Simulation summary

Within HSE06+D3, PbTe3 [P4/mmm, No. 123] is found to have a ΔEf of -0.14 eV atom⁻¹. Within r²SCAN, AlCr4Se8 [F-43m, No. 216] is found to have a ΔEf of -0.84 eV atom⁻¹. Within r²SCAN, Zr2RuGa3 [P63/mmc] is found to have a ΔEf of -0.65 eV atom⁻¹. CsNiAsO4 [R-3, No. 148] was studied in HSE, where its ΔEf equals -1.59 eV atom⁻¹. Sc2TiO5 [Cmcm] was studied in r2SCAN+rVV10, where its ΔEf equals -3.70 eV atom⁻¹. Within r²SCAN, ErYAl [Pnma, No. 62] is found to have a ΔEf of -0.34 eV atom⁻¹. Sr3Bi5 [Fdd2, No. 43] was studied in r²SCAN, where its ΔEf equals -0.75 eV atom⁻¹. Within HSE, TlAgTi4(PO4)6 [R-3] is found to have a ΔEf of -2.54 eV atom⁻¹.